First-principles data

Within r2SCAN+SOC, LiYAuAl (space group F-43m, cubic) is found to have a valence spin splitting of 35 meV, a conduction spin splitting of 0.00 meV and a conduction spin splitting coefficient α of 0.06 eV Å. In7GeIrO8 (space group F-43m) was studied in r2SCAN+SOC, where its valence spin splitting equals 0.00 meV and its conduction spin splitting equals 0.00 meV.